DFT results

| formula | method | remark | result |
|---|---|---|---|
| a single Mo adatom on one layer of pseudomorphic Ir on Ru(0001) | transition-state theory on RPBE with r2SCAN+rVV10's prefactor | not checked against measurements; the added element's arrangement is assumed | hopping rate per path in the easiest direction at 25 °C 400 s⁻¹; hopping rate per path in the easiest direction at 100 °C 41000 s⁻¹; hopping rate per path in the easiest direction at 250 °C 7.9e+06 s⁻¹; hopping rate per path in the easiest direction at 400 °C 1.5e+08 s⁻¹ |
| single Si atom adsorbed on Ni(111) | transition-state theory on RPBE | the same calculation in r2SCAN+rVV10 missed its lab check on barriers; only a scale, as the barrier is under 3 kT | hopping rate per path in the easiest direction at 250 °C 3.3e+11 s⁻¹; hopping rate per path in the easiest direction at 400 °C 5.7e+11 s⁻¹ |